Simulation summary

Calculations on F_S adjacent to V_S in the same S plane, free-standing 2H-WS<sub>2</sub> single layer with hybrid DFT (HSE06) (remark: not checked against measurements) yield an E<sub>bind</sub> (isolated defects minus complex) for neutral pair from neutral constituents of 0.17 eV.
With hybrid DFT (HSE06), we obtain for C on Se's site beside a vacancy of Se across the layer in free-standing monolayer 2H-MoSe2 (remark: not checked against measurements) an E<sub>bind</sub> (isolated defects minus complex) for neutral pair from neutral constituents of 1.37 eV.